[r2SCAN meta-GGA] rhombohedral ScInB₂O₆ (#148): D_calc = 4.49 g cm⁻³, E_compound − E_competing phases = -3 meV atom⁻¹, cohesive energy = 6.37 eV per atom
[r2SCAN meta-GGA] hexagonal SnIr (#189): D_calc = 12.99 g cm⁻³, E_compound − E_competing phases = 16 meV atom⁻¹, cohesive energy = 5.43 eV per atom, density of states at the Fermi level = 0.19 per eV per atom
[r2SCAN+rVV10] rhombohedral AgPdCaLiSb₂ (#160): D_calc = 6.14 g cm⁻³, E_compound − E_competing phases = 138 meV atom⁻¹, cohesive energy = 3.41 eV per atom, density of states at the Fermi level = 0.56 per eV per atom
[r2SCAN+rVV10] monoclinic ZrHfS₆ (#6): D_calc = 4.64 g cm⁻³, E_compound − E_competing phases = 0 meV atom⁻¹, cohesive energy = 5.31 eV per atom
[r2SCAN meta-GGA] orthorhombic SnGeO₄ (#65): D_calc = 6.60 g cm⁻³, cohesive energy = 4.84 eV per atom
[HSE06 hybrid DFT] hexagonal Al₂WC₂ (#187): D_calc = 7.56 g cm⁻³, E_compound − E_competing phases = 120 meV atom⁻¹
[r2SCAN+rVV10] rhombohedral PbTlF₃ (#160): D_calc = 7.71 g cm⁻³, E_compound − E_competing phases = 62 meV atom⁻¹, cohesive energy = 3.87 eV per atom
[r2SCAN meta-GGA] orthorhombic NbTaGdNaO₇ (#74): D_calc = 6.61 g cm⁻³, E_compound − E_competing phases = 86 meV atom⁻¹, cohesive energy = 6.67 eV per atom
[r2SCAN meta-GGA] LuYGaSbO7 (P4122): D_calc = 7.23 g cm⁻³, E_compound − E_competing phases = -4 meV atom⁻¹, cohesive energy = 5.88 eV per atom
[r2SCAN+rVV10] rhombohedral InScN₂ (#166): D_calc = 6.54 g cm⁻³, E_compound − E_competing phases = 101 meV atom⁻¹, cohesive energy = 5.21 eV per atom
[r2SCAN meta-GGA] ScTiH4 (P4/mmm): D_calc = 3.32 g cm⁻³, E_compound − E_competing phases = -4 meV atom⁻¹, cohesive energy = 3.66 eV per atom, density of states at the Fermi level = 0.07 per eV per atom
[r2SCAN meta-GGA] orthorhombic ZnCd₂I₆ (#68): D_calc = 4.66 g cm⁻³, E_compound − E_competing phases = 3 meV atom⁻¹, cohesive energy = 1.96 eV per atom
[r2SCAN meta-GGA] Al10Si2O19 (Pm): D_calc = 3.02 g cm⁻³, E_compound − E_competing phases = 75 meV atom⁻¹, cohesive energy = 6.38 eV per atom [expt.: Al5SiO9.5 (alloy, mullite, Pbam): density 3.11 g/cm³ (single crystal, 298 K)]
[r2SCAN+D4] BiAsO3 (Pc): D_calc = 7.06 g cm⁻³
[r2SCAN meta-GGA] Fe2Al2SiTe2 (P-3m1): D_calc = 5.17 g cm⁻³, E_compound − E_competing phases = 123 meV atom⁻¹, cohesive energy = 3.96 eV per atom, density of states at the Fermi level = 0.22 per eV per atom
[r2SCAN meta-GGA] tetragonal Ni₂Fe (#139): D_calc = 8.78 g cm⁻³, E_compound − E_competing phases = 50 meV atom⁻¹, cohesive energy = 4.71 eV per atom, density of states at the Fermi level = 0.61 per eV per atom [expt.: Ni2Fe (awaruite, Pm-3m): density 8.1 g/cm³ (natural mineral, specific gravity, minor Co, S and SiO2)]
[r2SCAN meta-GGA] RhSbSe (Pca21): D_calc = 8.36 g cm⁻³, E_compound − E_competing phases = -129 meV atom⁻¹, cohesive energy = 4.14 eV per atom [expt.: RhSbSe (pyrite type, P213): density 8.56 g/cm³ (298 K, ordered, X-ray density)]
[r2SCAN meta-GGA] rhombohedral BeCo₃Si₄ (#166): D_calc = 5.38 g cm⁻³, E_compound − E_competing phases = 26 meV atom⁻¹, cohesive energy = 4.97 eV per atom, density of states at the Fermi level = 0.43 per eV per atom
[r2SCAN+rVV10] hexagonal GaAuMg (#189): D_calc = 9.24 g cm⁻³, E_compound − E_competing phases = -35 meV atom⁻¹, cohesive energy = 3.32 eV per atom, density of states at the Fermi level = 0.26 per eV per atom
[r2SCAN meta-GGA] Co3Ge2Si (P-6): D_calc = 7.42 g cm⁻³, E_compound − E_competing phases = 69 meV atom⁻¹, cohesive energy = 4.59 eV per atom, density of states at the Fermi level = 0.26 per eV per atom
[r2SCAN+rVV10] POF3 (P-3m1): D_calc = 2.48 g cm⁻³, E_compound − E_competing phases = -19 meV atom⁻¹, cohesive energy = 4.48 eV per atom [expt.: POF3 (phase not stated): density 1.7 g/cm³ (at the melting point)]
[r2SCAN+rVV10] SrSnBi2 (I-42d): D_calc = 6.79 g cm⁻³, E_compound − E_competing phases = 224 meV atom⁻¹, cohesive energy = 2.92 eV per atom, density of states at the Fermi level = 0.10 per eV per atom
[r2SCAN+rVV10] trigonal SnAu₃KSi₂Te₆ (#149): D_calc = 6.44 g cm⁻³, E_compound − E_competing phases = 24 meV atom⁻¹, cohesive energy = 3.36 eV per atom
[r2SCAN meta-GGA] trigonal ZnLaBa₂Te₂ (#164): D_calc = 5.14 g cm⁻³, E_compound − E_competing phases = 243 meV atom⁻¹, cohesive energy = 3.62 eV per atom, density of states at the Fermi level = 0.58 per eV per atom
[r2SCAN+rVV10] BaSr2SnS4 (Cm): D_calc = 4.06 g cm⁻³, E_compound − E_competing phases = 41 meV atom⁻¹, cohesive energy = 4.71 eV per atom
[r2SCAN meta-GGA] rhombohedral CeCaAs₂ (#166): D_calc = 5.15 g cm⁻³, E_compound − E_competing phases = 5 meV atom⁻¹, cohesive energy = 4.47 eV per atom
[r2SCAN+U] monoclinic chromium(III) oxide (Cr₂O₃) (#12): D_calc = 4.90 g cm⁻³, E_compound − E_competing phases = 108 meV atom⁻¹ [expt.: Cr2O3 (eskolaite, R-3c): density 5.22 g/cm³]
[r2SCAN meta-GGA] orthorhombic Rh₂PtLaO₆ (#65): D_calc = 8.60 g cm⁻³, cohesive energy = 5.31 eV per atom, density of states at the Fermi level = 0.424 per eV per atom
[r2SCAN+U] tetragonal VIrO₄ (#109), spin-unpolarized: D_calc = 8.27 g cm⁻³
[r2SCAN+U] rhombohedral W₂ZnSrBa₄O₁₂ (#148): D_calc = 7.10 g cm⁻³
[r2SCAN+rVV10] rhombohedral indium arsenide (InAs) (#160): D_calc = 5.60 g cm⁻³, E_compound − E_competing phases = 5 meV atom⁻¹, cohesive energy = 3.21 eV per atom [expt.: InAs (F-43m): density 5.68 g/cm³ (300 K), cohesive energy 3.1 eV per atom (298 K)]
[r2SCAN meta-GGA] monoclinic Ta₂Ti₂MgN₆ (#12): D_calc = 8.08 g cm⁻³, cohesive energy = 6.53 eV per atom, density of states at the Fermi level = 0.234 per eV per atom